Task: estimate the r2SCAN-D4//ωB97X-D3(BJ) result for the reactant complex of the gas-phase abstraction Ru(EtCp)2 + H → Ru(cyclo[C(CH2CH2)CHCHCHCH])(EtCp) + H2 (total electron spin 1/2) (remark: not checked against measurements).
Answer: enthalpy relative to the separated reactants at 298 K -1.0 kJ mol⁻¹

Task: estimate the ωB97M-V//ωB97X-D3(BJ) result for an intermediate of the gas-phase reaction Al(CH3CH(CH3)O)(CH3)2 + Si(OCH3)(OSiH3)3 → Al(CH3O)(CH3)2 + Si(OSiH3)3(OCH(CH3)2) (singlet, with both the old and the new bonds; second reactant: a molecular model of a methoxy group; surface modeled: silica) (remark: not checked against measurements).
Answer: enthalpy relative to the separated reactants at 298 K -118.5 kJ mol⁻¹

Task: estimate the PBE0-D3(BJ)//ωB97X-D3(BJ) result for the complex of MoO2(C2H5)I with Zn(C2H5)I formed when MoO2I2 and Zn(C2H5)2 exchange ligands in the gas phase (multiplicity: singlet) (remark: not checked against measurements).
Answer: enthalpy relative to the separated reactants at 298 K -100.3 kJ mol⁻¹

Q: What does ωB97M-V//ωB97X-D3(BJ) give for the reactant complex of the gas-phase abstraction Ru(cymene)(chd) + OH → Ru(cyclo[C(C(CH3)2)CHCHC(CH3)CHCH])(chd) + H2O (doublet; chd: 1,3-cyclohexadiene, cymene: p-cymene) (remark: not checked against measurements)?
A: The enthalpy relative to the separated reactants at 298 K is -138.5 kJ mol⁻¹.

Task: estimate the PBE0-D3(BJ)//ωB97X-D3(BJ) result for the complex of MoHCl3 with Al(CH3)2Cl formed when MoCl4 and AlH(CH3)2 exchange ligands in the gas phase (total spin 1) (remark: not checked against measurements).
Answer: enthalpy relative to the separated reactants at 298 K -146.2 kJ mol⁻¹

Task: estimate the PBE0-D3(BJ)//ωB97X-D3(BJ) result for the pre-reaction complex for Mo(CO)5 + Si(OH)(NH2)3 → MoH(OSi(NH2)3)(CO)5 in the gas phase (singlet; second reactant: a molecular model of a silanol on nitride; surface modeled: silicon nitride) (remark: not checked against measurements).
Answer: enthalpy relative to the separated reactants at 298 K -127.6 kJ mol⁻¹

Q: What does ωB97M-V//ωB97X-D3(BJ) give for the product complex of the gas-phase abstraction MoH2Cp2 + H → MoHCp2 + H2 (total electron spin 1/2) (remark: not checked against measurements)?
A: The enthalpy relative to the separated reactants at 298 K is -155.6 kJ mol⁻¹.

Task: estimate the r2SCAN-D4//ωB97X-D3(BJ) result for the entrance complex for the AlCl2 + SiH3Cl abstraction channel of the gas-phase AlCl3 + SiH3 reaction (total electron spin 1/2) (remark: not checked against measurements).
Answer: enthalpy relative to the separated reactants at 298 K -49.0 kJ mol⁻¹

Q: What does ωB97M-V//ωB97X-D3(BJ) give for an intermediate of the gas-phase oxidative addition Ni(CO)3 + SiH4 → NiH(SiH3)(CO)3 (singlet, with both the old and the new bonds) (remark: not checked against measurements)?
A: The enthalpy relative to the separated reactants at 298 K is -30.0 kJ mol⁻¹.

Q: What does ωB97M-V//ωB97X-D3(BJ) give for the encounter complex of AlF3 and SiF2 preceding the gas-phase insertion that yields Al(SiF3)F2 (multiplicity: singlet) (remark: not checked against measurements)?
A: The enthalpy relative to the separated reactants at 298 K is -37.6 kJ mol⁻¹.

Q: What does r2SCAN-D4//ωB97X-D3(BJ) give for the reactant complex of the gas-phase protolysis AlF3 + N2H4 → Al(NH2NH)F2 + HF (singlet) (remark: not checked against measurements)?
A: The enthalpy relative to the separated reactants at 298 K is -174.7 kJ mol⁻¹.

Q: What does PBE0-D3(BJ)//ωB97X-D3(BJ) give for the product complex of the gas-phase silylation Ru(Me-amd)2(CO)2 + Si2H6 → Ru(Me-amd)(SiH3)(CO)2 + SiH3N(C(CH3)(NCH3))(CH3) (singlet; Me-amd: N,N'-dimethylacetamidinate) (remark: not checked against measurements)?
A: The enthalpy relative to the separated reactants at 298 K is -98.5 kJ mol⁻¹.